r2SCAN meta-GGA run on CoNiSi4 (P4/mmm), (101) surface, no spin finished: work function φ = 5.0 eV
r2SCAN meta-GGA run on aluminum monoselenide (R-3m) finished: CBM effective mass = 0.42 mₑ
r2SCAN meta-GGA run on cadmium hafnate (R-3) finished: ε_elec from r2SCAN = 4.29
r2SCAN meta-GGA run on intermetallic CaLuHg6 (P-6m2) finished: net magnetic moment μ = 0.0 μB per atom
strained cells' levels (r2SCAN, without spin-orbit coupling) run on lithium tin selenide Li2SnSe3 (Cc) finished: deformation potential Ξ of the conduction band = 2.0 eV
r2SCANh run on lanthanum gallium oxide La4Ga2O9 (P2_1/c) finished: E_form = -3.3 eV atom⁻¹
r2SCAN meta-GGA run on rhenium cobalt boride ReCo2B4 (Immm) (remark: the magnetic order is undecided) finished: max. atomic moment = 0.42 Bohr magnetons, saturation magnetization = 0.21 T, absolute value of the spin polarization at EF = 17 %, energy of the lowest non-ferromagnetic order relative to the ferromagnetic state = 0.0 meV per magnetic atom
r2SCAN+rVV10 run on zircon-type praseodymium orthovanadate finished: E_form = -3.3 eV atom⁻¹
r2SCAN, from the optical spectrum run on Ca7Tl2AlO2 (Amm2) finished: conduction-electron plasma energy = 2.38 eV
DFT-LDA run on lithium magnesium vanadium oxide LiMgVO4 (Cmcm) finished: K0 = 111 GPa
Boltzmann equation in the hybrid HSE06 run on strontium metaborate (Pbcn) finished: relative weight of the Wigner coherence term in κ_lat at 300 K (BTE with the HSE06 hybrid functional) = 6.87 %, max-to-min anisotropy ratio of the phonon thermal conductivity at 300 K from HSE06 BTE calculations = 4.42, smallest principal value of the HSE06 BTE lattice thermal conductivity tensor at 300 K = 2.16 W/(m K), avg. phonon linewidth/frequency (300 K, BTE, HSE06) = 4.01 %, mean phonon thermal conductivity at 300 K from Boltzmann transport with the HSE06 hybrid functional = 4.68 W/(m K), orientation-averaged phonon thermal conductivity at 300 K for a crystallite size of 20 nm, calculated with the HSE06 hybrid functional = 3.14 W/(m K)
HSE06 hybrid DFT run on AgNOSn (Pmc2_1) finished: E_form = -0.2 eV atom⁻¹
anisotropic Eliashberg theory in PBEsol run on Sr2Pd4As3 (I-4m2) finished: superconducting transition temperature from anisotropic Eliashberg theory = 0.4 K
G0W0 from r2SCAN run on Heusler LiAg2Sn (Fm-3m) finished: G0W0 electron lifetime at 2 eV = 29.7 fs, mean free path for inelastic scattering of 2 eV electrons at the G0W0 level = 24.3 nm, mean free path for inelastic scattering of 5 eV electrons at the G0W0 level = 4.05 nm, τh at 2 eV (G₀W₀) = 8.7 fs, G0W0 hole inelastic mean free path at 2 eV = 8.0 nm
r2SCAN meta-GGA run on Ra3RuO7 (P4/mbm) finished: calculated bandgap = 0.0 eV
r2SCAN+rVV10 run on AsCdPSi (I2_12_12_1) finished: theoretical density = 4.58 g/cm3, E_compound − E_competing phases = 6 meV per atom, cohesive energy (E_coh) = 3.42 eV atom⁻¹
r2SCAN+rVV10 run on intermetallic CsPt2Bi2 (C2/m) finished: net magnetic moment μ = 0.0 μB per atom
r2SCAN meta-GGA run on wurtzite-derived cadmium germanium nitride finished: εs = 11
r2SCAN meta-GGA run on KAlSb4 (Pnma), (102) surface (remark: perhaps lowered by a distortion) finished: surface energy = 0.5 J/m2
r2SCAN meta-GGA run on BaGeO3 (P212121) finished: modulus of rigidity (G) = 26 GPa, E = 68 GPa
r2SCAN+U run on majindeite (Mg2Mo3O8) finished: K0 = 179 GPa
r2SCAN, with independent particles run on calcium ruthenium germanide CaRu2Ge2 (I4/mmm) finished: 365 nm k value of the film = 2.05, index of refraction of the film at 365 nm = 2.50
rev-vdW-DF2 run on barium gallium germanide BaGaGe (P6_3/mmc) finished: calculated bandgap = 0.0 eV
r2SCAN+rVV10 run on AsBe2P3Sn2 (C2) finished: K0 = 78 GPa